compound  symmetry  system  method  remark  result
m-HfO₂(010) with TiN(001) top and bottom electrodes and 3.7 additional O atoms per nm²  -  O atom (bonded to 1 Si at 1.69 Å and 3 Hf at 2.22 to 2.46 Å; bonded to the added Si; 4.3 Å into the monoclinic HfO2(010) from the electrode's outer plane) at Si on Hf's site (3.6 Å into the monoclinic HfO2(010) from the electrode's outer plane) in a stack  r2SCAN ΔSCF  atoms' shifts narrowly missed their lab check; one small model of the interface; includes a wider rearrangement of the stack  O 1s core-level shift relative to the same atom in the defect-free structure 1.01 eV
m-HfO₂  -  defect pair of a carbon dopant on an oxygen site and a strontium dopant on a hafnium site, charge +2, on the O site with 3 Hf at 2.04 to 2.14 Å, atom: O with 1 C at 1.30 Å, 2 Hf at 2.17 to 2.41 Å and 1 Sr at 2.36 Å, 1.3 Å from the defect  r2SCAN ΔSCF  such values missed their lab check  oxygen 1s core-electron binding energy minus its value at the same site in the defect-free lattice 3.27 eV; O 1s BE shift referenced to the mean over O sites in the pristine host 3.03 eV; O 1s BE shift due to initial-state effects, relative to the same lattice site in the pristine bulk 2.77 eV; final-state contribution to the O 1s core-level shift relative to the same site in the perfect crystal 0.50 eV
bare hexagonal La2O3(0001)  -  surface O atom (bonded to O and 3 La; 1.5 Å below the adsorbate-free surface's top heavy atom) beside reacted XeF2 (split into Xe (on La) and 2 × F (on La)), coverage 0.83 per nm²  PBEsol ΔSCF on r2SCAN+rVV10 geometries  its lab check passed, but had no case like this; the substrate's O line converged slowly; other products may be lower; a little less sure, as it converged slowly  O 1s BE shift from the substrate signal 2.89 eV
amorphous indium-zinc oxide (1:3 In:Zn)  -  O atom (of those within 4 Å) whose 1s level changes most at interstitial H (charge -1)  HSE06 ΔSCF on r2SCAN geometries  not checked against measurements; a learned potential made the glass; without the cell's charged background, about 0.2 eV higher per unit of positive charge; some sites may ionize in a larger cell; some sites aren't minima in HSE06; some sites include a lasting rearrangement of the glass; most sites probably have a lower form  O 1s core-level shift (CLS) averaged over 28 sites and referenced to the mean O binding energy in the defect-free film -0.40 eV; O 1s BE shift vs. the defect-free film's O mean (lowest of 28 sites) -0.97 eV; O 1s BE shift vs. the defect-free film's O mean (highest of 28 sites) 0.59 eV; chemical shift of the O 1s binding energy with respect to its average in the defect-free film, averaged over the 7 O atoms bound to 2 In and 2 Zn -0.43 eV; chemical shift of the O 1s binding energy with respect to its average in the defect-free film, averaged over the 13 O atoms bound to 1 In and 3 Zn -0.31 eV; mean O 1s core-level binding-energy shift over the 5 sites bonded to 4 Zn (relative to the O mean in the defect-free film) -0.45 eV
rutile GeO₂  P4₂/mnm  cobalt dopant on a germanium site, charge -1, atom: O with 2 Ge at 1.85 to 1.86 Å and 1 Co at 1.89 Å, 1.9 Å from the defect  PBEsol ΔSCF on r2SCAN geometries  such values missed their lab check  O 1s core-electron binding energy shift (ΔCEBE) relative to the pristine lattice -0.76 eV
amorphous gallium-zinc oxide (1:1 Ga:Zn)  -  O atom (neighbours Ga at 1.86 Å (which has 4 O), Ga at 1.89 Å (4 O), Zn at 1.97 Å (4 O)), defect-free, quenched sample 8  LAK ΔSCF on r2SCAN geometries  not checked against measurements; a learned potential made the glass  core-electron binding energy shift ΔCEBE of O 1s from the O mean in the defect-free film 0.41 eV
amorphous indium-gallium oxide (1:2 In:Ga)  -  O atom (neighbours Ga at 1.87 Å (which has 4 O), Ga at 1.89 Å (4 O), Ga at 1.93 Å (4 O); 1.67 Å from the defect) at an O vacancy (charge +2; the missing O was bonded to 1 In and 2 Ga; nearest metals Ga at 2.0 Å, Ga at 2.1 Å, In at 2.2 Å, Ga at 3.3 Å and Ga at 3.5 Å)  r2SCAN ΔSCF  not checked against measurements; a learned potential made the glass; without the cell's charged background, about 0.2 eV higher per unit of positive charge  core-electron binding energy shift ΔCEBE of O 1s from the O mean in the defect-free film 1.11 eV
cubic Y₂O₃  -  defect pair of an aluminum dopant on an yttrium site and a silicon dopant on an yttrium site, charge +1, on the Y site with 6 O at 2.28 Å and the Y site with 6 O at 2.25 to 2.33 Å, atom: O with 1 Si at 1.66 Å and 2 Y at 2.42 to 2.47 Å, 1.7 Å from the defect  HSE06 ΔSCF on r2SCAN geometries  such values missed their lab check  O 1s core-electron binding energy shift (ΔCEBE) relative to the pristine lattice 0.79 eV
(100)-oriented orthorhombic Hf₀.₅Zr₀.₅O₂ on amorphous SiO₂  -  O atom (bonded to 2 Si at 1.59 Å with an angle of 145°; 4.7 Å from the defect's centre; 5.8 Å into the amorphous SiO2 from the other interface) at an O vacancy (charge 0; 3.0 Å into the amorphous SiO2 from the interface) in a stack  HSE06 ΔSCF  atoms' shifts narrowly missed their lab check; one small model of the interface; the alloy is an ordered stand-in; includes this model's interface dipole  oxygen 1s binding-energy shift relative to the mean line inside defect-free orthorhombic Hf₀.₅Zr₀.₅O₂ 1.64 eV
clean β-Si₃N₄(0001) surface  -  O atom (bonded to C and Al, and to Si of the surface) of intact adsorbed AlMe2(OiPr), coverage 0.67 per nm²  r2SCAN ΔSCF on r2SCAN+rVV10 geometries  not checked against measurements; the surface is metastable, as it has a lower form; at best metastable, as a reacted form is lower  ΔBE(O 1s) vs. O bonded to C and Al in AlMe2(OiPr)(g) 2.35 eV; initial-state part of the O 1s shift (relative to O bonded to C and Al in gaseous AlMe2(OiPr)) 3.67 eV; final-state (screening) part of the O 1s shift (relative to O bonded to C and Al in gaseous AlMe2(OiPr)) -1.32 eV
amorphous gallium-zinc oxide (1:5 Ga:Zn)  -  O atom (of a hydroxyl; neighbours Zn at 1.95 Å (which has 4 O), Zn at 2.03 Å (4 O); H at 0.967 Å; 0.97 Å from the defect) at interstitial H (charge -1; as a hydroxyl; nearest metals Zn at 2.5 Å, Zn at 2.5 Å, Zn at 3.3 Å, Zn at 3.4 Å and Zn at 3.6 Å)  HSE06 ΔSCF on r2SCAN geometries  a learned potential made the glass; it may ionize in a larger cell; metals trap two of the electrons, and in HSE06 such forms are almost never as stable as charge +1; without the cell's charged background, about 0.2 eV higher per unit of positive charge  core-electron binding energy shift ΔCEBE of O 1s from the O mean in the defect-free film 0.62 eV
a-In–Ga–Zn–O with cation ratio In:Ga:Zn = 1:1:4  -  O atom (neighbours Zn at 1.92 Å (which has 4 O), Zn at 1.97 Å (4 O), Zn at 2.03 Å (3 O), Zn at 2.04 Å (4 O); 3.44 Å from the defect) at an O vacancy (charge 0; the missing O was bonded to 4 Zn; nearest metals Zn at 1.6 Å, Zn at 1.9 Å, Zn at 1.9 Å, Zn at 3.0 Å and In at 3.6 Å)  r2SCAN ΔSCF  not checked against measurements; a learned potential made the glass  core-electron binding energy shift ΔCEBE of O 1s from the O mean in the defect-free film 0.18 eV
α-Al2O3  R-3c  Ga on Al's site next to Zr on Al's site, charge +1, atom: O with 2 Al at 1.87 to 1.88 Å, 1 Ga at 2.10 Å and 1 Zr at 2.14 Å, 2.1 Å from the defect  PBEsol ΔSCF on r2SCAN geometries  such values missed their lab check  O 1s core-electron binding energy shift (ΔCEBE) relative to the pristine lattice 0.25 eV
bare (100)-oriented copper surface  -  O atom (bonded to C, and to Cu of the surface; accepting an H bond from O) of intact adsorbed acetylacetone (enol), coverage 0.99 per nm²  RPBE ΔSCF on r2SCAN+rVV10 geometries  not checked against measurements  core-level O 1s binding-energy shift (relative to O bonded to C in gaseous Hacac, after adding the adsorbate-free surface's work function) -2.01 eV
a-Al₂O₃/a-InGaZn₄O₇ stack  -  O atom (bonded to 1 H at 0.96 Å, 1 Zn at 2.00 Å and 1 In at 2.29 Å; bonded to the added H; 6.0 Å into the amorphous InGaZn4O7 from the interface) at Sn on Zn's site with added H (charge +3; 6.2 Å into the amorphous InGaZn4O7 from the interface) in a stack  r2SCAN ΔSCF on HSE06 geometries  atoms' shifts narrowly missed their lab check; one small model of the interface; includes a wider rearrangement of the stack  O 1s core-level shift with respect to the mean binding energy in the interior of a-InGaZn₄O₇ without the defect 2.63 eV
a-InGaZnO₄ (low density, 5.53 g/cc)  -  O atom (neighbours Ga at 1.81 Å (which has 4 O), Ga at 1.83 Å (4 O), In at 2.26 Å (3 O); 2.77 Å from the defect) at an O vacancy with one H 2.5 Å away (charge -1; as H on metal; the missing O was bonded to 4 In; the metals nearest to the vacant site are In at 1.9 Å, In at 2.0 Å, In at 2.5 Å, In at 2.7 Å and Ga at 3.6 Å)  LAK ΔSCF on r2SCAN geometries  not checked against measurements; a learned potential made the glass; metals trap two of the electrons, and in HSE06 such forms are almost never as stable as charge +1; includes a lasting rearrangement of the glass; without the cell's charged background, about 0.2 eV higher per unit of positive charge  core-electron binding energy shift ΔCEBE of O 1s from the O mean in the defect-free film 0.14 eV
amorphous Ga2O3  -  O atom (of a hydroxyl; neighbours Ga at 1.88 Å (which has 4 O), Ga at 1.92 Å (4 O); H at 0.976 Å; 0.98 Å from the defect) at an O vacancy holding two H (charge +2; as one H on metal and a hydroxyl; the missing O was bonded to 3 Ga; nearest metals Ga at 1.8 Å, Ga at 1.9 Å, Ga at 2.3 Å, Ga at 3.0 Å and Ga at 3.7 Å)  LAK ΔSCF on r2SCAN geometries  a learned potential made the glass; without the cell's charged background, about 0.2 eV higher per unit of positive charge  core-electron binding energy shift ΔCEBE of O 1s from the O mean in the defect-free film 2.17 eV
GeO₂ layer on the (001) surface of germanium  -  O atom (bonded to 1 H at 0.99 Å and 2 Ge at 1.88 to 1.90 Å; bonded to the added H; 4.8 Å into the amorphous GeO2 from the interface) at interstitial H (charge +1; 3.8 Å into the amorphous GeO2 from the interface) in a stack  HSE06 ΔSCF  atoms' shifts narrowly missed their lab check; one small model of the interface  O 1s core-level shift with respect to the mean binding energy in the interior of a-GeO₂ without the defect 2.84 eV
a-In–Ga–Zn–O with cation ratio In:Ga:Zn = 1:3:6  -  O atom (of a hydroxyl; neighbours Ga at 1.92 Å (which has 4 O), Zn at 1.98 Å (4 O); H at 0.980 Å; 0.98 Å from the defect) at interstitial H (charge -1; as a hydroxyl; nearest metals Zn at 2.4 Å, Ga at 2.4 Å, Ga at 2.6 Å, Ga at 2.8 Å and Zn at 3.1 Å)  HSE06 ΔSCF on r2SCAN geometries  a learned potential made the glass; metals trap two of the electrons, and in HSE06 such forms are almost never as stable as charge +1; without the cell's charged background, about 0.2 eV higher per unit of positive charge  core-electron binding energy shift ΔCEBE of O 1s from the O mean in the defect-free film 1.51 eV
a-Al₂O₃/a-InGa₃Zn₂O₈ stack  -  O atom (bonded to 3 Ga at 1.96 to 2.02 Å and 1 In at 2.24 Å; 3.0 Å from the defect's centre; 6.3 Å into the amorphous InGa3Zn2O8 from the other interface) at interstitial O (charge -2; 6.5 Å into the amorphous InGa3Zn2O8 from the interface) in a stack  r2SCAN ΔSCF on HSE06 geometries  atoms' shifts narrowly missed their lab check; one small model of the interface; includes a wider rearrangement of the stack; atoms move off their sites  O 1s core-level shift with respect to the mean binding energy in the interior of a-InGa₃Zn₂O₈ without the defect -1.07 eV
amorphous indium-zinc oxide (2:1 In:Zn)  -  hydroxyl's O at interstitial H (charge -1; with two electrons trapped on metals)  LAK ΔSCF on r2SCAN geometries  a learned potential made the glass; without the cell's charged background, about 0.2 eV higher per unit of positive charge; most sites may ionize in a larger cell; some sites aren't minima in HSE06; most sites include a lasting rearrangement of the glass; most sites are probably less stable than at charge +1  O 1s core-level shift (CLS) averaged over 33 sites and referenced to the mean O binding energy in the defect-free film 1.24 eV; O 1s BE shift vs. the defect-free film's O mean (lowest of 33 sites) 0.54 eV; O 1s BE shift vs. the defect-free film's O mean (highest of 33 sites) 1.95 eV; mean O 1s core-level binding-energy shift over the 6 sites bonded to 2 In (relative to the O mean in the defect-free film) 1.14 eV; chemical shift of the O 1s binding energy with respect to its average in the defect-free film, averaged over the 7 O atoms bound to 2 In and 1 Zn 1.46 eV; mean O 1s core-level binding-energy shift over the 6 sites bonded to 3 In (relative to the O mean in the defect-free film) 1.19 eV
amorphous HfO2 on amorphous In2O3  -  O atom (bonded to 1 O at 1.44 Å, 2 Hf at 2.25 to 2.37 Å and 1 La at 2.47 Å; bonded to the added La; 2.4 Å into the amorphous HfO2 from the interface) at an O vacancy with 2 La in place of 2 Hf beside it (charge +2; 1.5 Å into the amorphous HfO2 from the interface) in a stack  r2SCAN ΔSCF on HSE06 geometries  atoms' shifts narrowly missed their lab check; one small model of the interface; includes a wider rearrangement of the stack; includes this model's interface dipole  O 1s core-level shift with respect to the mean binding energy in the interior of a-In₂O₃ without the defect 2.70 eV
ordered Hf₀.₅Zr₀.₅O₂  Pc  defect pair of a lanthanum dopant on a hafnium site and a tungsten dopant on a hafnium site, polar orthorhombic phase, Hf and Zr in alternate (001) planes, charge +1, atom: O with 1 W at 1.81 Å, 1 Zr at 2.34 Å and 1 La at 2.49 Å, 1.8 Å from the defect  r2SCAN ΔSCF  such values missed their lab check  oxygen 1s core-electron binding energy minus its value at the same site in the defect-free lattice 1.18 eV; O 1s BE shift referenced to the mean over O sites in the pristine host 0.96 eV; O 1s BE shift due to initial-state effects, relative to the same lattice site in the pristine bulk 1.59 eV; final-state contribution to the O 1s core-level shift relative to the same site in the perfect crystal -0.41 eV
a-ZrO₂/a-Al₂O₃ stack  -  O atom (bonded to 1 Al at 1.82 Å and 2 Zr at 2.09 to 2.11 Å; 0.2 Å from the defect's centre; at the interface) at an O vacancy (charge +1; spin moment 1 μB; 0.1 Å into the amorphous Al2O3 from the interface) in a stack  r2SCAN ΔSCF on HSE06 geometries  atoms' shifts narrowly missed their lab check; one small model of the interface; the mean of any spin-split line; atoms move off their sites; the defect has rebonded away from its first site  O 1s core-level shift relative to the same atom in the defect-free structure 1.31 eV
SiO₂ layer on the (111) surface of silicon  -  O atom (bonded to 1 H at 0.96 Å and 1 Si at 1.61 Å with an angle of 115°; 3.1 Å from the defect's centre; 4.5 Å into the amorphous SiO2 from the interface) at a Si dangling bond (backed by two O and one Si) with added F (charge 0; 1.6 Å into the amorphous SiO2 from the interface) in a stack  HSE06 ΔSCF  atoms' shifts narrowly missed their lab check; one small model of the interface  O 1s core-level shift with respect to the mean binding energy in the interior of a-SiO₂ without the defect -0.03 eV
a-In–Ga–Zn–O with cation ratio In:Ga:Zn = 4:1:1  -  O atom (neighbours Ga at 1.83 Å (which has 4 O), In at 2.08 Å (6 O), In at 2.12 Å (5 O); 2.74 Å from the defect) at interstitial H (charge -1; as H on metal; nearest metals Zn at 1.6 Å, In at 2.4 Å, Ga at 2.9 Å, In at 3.0 Å and In at 3.0 Å)  r2SCAN ΔSCF  not checked against measurements; a learned potential made the glass; usually not the lowest form at this charge; without the cell's charged background, about 0.2 eV higher per unit of positive charge  core-electron binding energy shift ΔCEBE of O 1s from the O mean in the defect-free film -0.14 eV
amorphous gallium-zinc oxide (2:1 Ga:Zn)  -  O atom (neighbours Ga at 1.83 Å (which has 4 O), Zn at 1.87 Å (3 O), Ga at 1.87 Å (5 O); 2.49 Å from the defect) at interstitial H (charge -1; as H on metal; nearest metals Ga at 1.6 Å, Zn at 1.9 Å, Ga at 3.0 Å, Ga at 3.3 Å and Ga at 3.6 Å)  HSE06 ΔSCF on r2SCAN geometries  not checked against measurements; a learned potential made the glass; usually not the lowest form at this charge; includes a lasting rearrangement of the glass; without the cell's charged background, about 0.2 eV higher per unit of positive charge  core-electron binding energy shift ΔCEBE of O 1s from the O mean in the defect-free film -0.37 eV